Co₃Cu₃Bi₂ (space group No. 38); DFT-PBEsol; density ρ 11.07 g/cc; avg. NN distance rNN 2.509 Å; a-axis lattice constant 4.118 Å; b-axis lattice constant 5.852 Å; lattice parameter c 9.779 Å; average of the 12 shortest interatomic distances from the Bi site 2.840 Å
Ag3CrF7 (space group Cm); DFT-PBEsol; V/N 13.6 A^3/atom
La₂NiCuSi₄ (space group No. 38); DFT-PBEsol; average DOS within approximately ±0.2 eV of the Fermi level 0.284 states/eV per atom
CaPtAl₂ (space group No. 63); PET-OMat-S (machine-learned potential); Voigt–Reuss–Hill shear modulus 35.96 GPa; isotropic Young's modulus in the Voigt–Reuss–Hill (VRH) scheme 90.86 GPa; Voigt-Reuss-Hill Poisson ratio ν_VRH 0.263; longitudinal sound velocity vl (polycrystalline) 4.337 km s⁻¹; polycrystalline transverse sound velocity 2.458 km s⁻¹; θD from elastic constants 299.0 K